Simulation summary

According to DFT (PBE), a titanium monosilicide(010) slab in No. 65 (12.6 Å film) has a surface energy γ of 1.15 J/m2.
According to DFT (PBE), an InAlPAs(11-20) slab in No. 160 (8.1 Å film) (remark: doubtful: it includes the strain energy of another functional's geometry) has a surface energy γ of 0.54 J/m2.
According to WC, the (010) surface of Hf2ZrCN2 in Imm2 (9.2 Å film) (remark: doubtful: it includes the strain energy of another functional's geometry) has a surface energy γ of 1.82 J/m2.
According to DFT (PBEsol), a NaBiO$_2$(001) slab in No. 15 (9.6 Å film) (remark: doubtful: it includes the strain energy of another functional's geometry) has a surface energy γ of 0.44 J/m2.
According to r2SCAN meta-GGA, a Ga$_2$AlAs$_3$(010) slab in No. 44 (12.1 Å film) (remark: doubtful: it includes the strain energy of another functional's geometry) has a surface energy γ of 0.71 J/m2.
According to optB86b-vdW, a RuSeTe(100) slab in No. 31 (5.9 Å film) (remark: doubtful: it includes the strain energy of another functional's geometry) has a surface energy γ of 1.42 J/m2.
According to RPBE, a niobium monocarbide(0001) slab in No. 194 (11.1 Å film) has a surface energy γ of 1.63 J/m2. When NbC (Fm-3m) is measured, the mean surface energy is 2.35 J/m².
According to PET-MAD-S 1.6 (machine-learned potential), a BiPd(10-10) slab in No. 194 (7.4 Å film) has a surface energy γ of 0.69 J/m2.
At the vdW-DF-cx level, a Ni$_3$Al$_4$(001) slab in No. 12 (13.6 Å film) shows a surface energy γ of 1.85 J/m2.
At the DFT (PBEsol) level, the (001) surface of rock-salt VC in Fm-3m (12.3 Å film) shows a surface energy γ of 1.49 J/m2. In experiments on VC (Fm-3m), the mean surface energy is 1.35 J/m².
At the WC level, a HfZrN$_2$(11-20) slab in No. 187 (9.5 Å film) (remark: doubtful: it includes the strain energy of another functional's geometry) shows a surface energy γ of 2.91 J/m2.
At the RPBE level, a TiCo$_2$Hg(110) slab in No. 225 (4.3 Å film) (remark: doubtful: it includes the strain energy of another functional's geometry) shows a surface energy γ of 1.67 J/m2.
At the DFT (PBE) level, a Mn$_3$Al(110) slab in No. 225 (4.0 Å film) (remark: not the ground state; doubtful: the cells may be in different spin or electronic states, so their differences needn't come from the stated change) shows a surface energy γ of 1.80 J/m2.
At the DFT-LDA level, a ZnBi(001) slab in No. 61 (8.3 Å film) shows a surface energy γ of 0.29 J/m2.
According to MACE-MPA-0+D3(BJ) (machine-learned potential), the (110) face of thortveitite (scandium disilicate) in No. 12 (10.2 Å film) has a surface energy γ of 1.15 J/m2.
According to PET-OMat-S (machine-learned potential), a CoWP(001) slab in No. 62 (6.7 Å film) has a surface energy γ of 2.36 J/m2.
At the DFT (PBE) level, a MnRuP$_2$(010) slab in No. 26 (12.2 Å film) shows a surface energy γ of 2.30 J/m2.
According to DFT (PBE), the (11-20) surface of AuNiPdSn in P3m1 (6.0 Å film) (remark: doubtful: it includes the strain energy of another functional's geometry) has a surface energy γ of 0.88 J/m2.
According to revPBE, an YTiGe(100) slab in No. 129 (4.0 Å film) (remark: doubtful: it includes the strain energy of another functional's geometry) has a surface energy γ of 1.49 J/m2.
According to DFT (PBE), a dicalcium stannide(001) slab in No. 62 (9.6 Å film) has a surface energy γ of 0.93 J/m2.
According to DFT (PBEsol), a rock salt scandium nitride(110) slab in No. 225 (6.4 Å film) (remark: doubtful: it includes the strain energy of another functional's geometry) has a surface energy γ of 2.68 J/m2.
At the PW91 level, the (10-10) surface of HfSi in P63/mmc (9.6 Å film) shows a surface energy γ of 1.40 J/m2.
According to DFT-LDA, a wurtzite zinc selenide(10-10) slab in No. 186 (14.0 Å film) (remark: doubtful: it includes the strain energy of another functional's geometry) has a surface energy γ of 0.47 J/m2. When ZnSe (F-43m) is measured, the surface energy is 0.6 J/m² ((110) face, fracture energy, fracture experiments).
According to SevenNet-l3i5 (machine-learned potential), a cadmium oxide(110) slab in No. 216 (3.6 Å film) has a surface energy γ of 0.62 J/m2. As measured, CdO (Fm-3m) has a mean surface energy of 0.5 J/m² (rough surface enthalpy from heat of dissolution of powder, heat of solution calorimetry).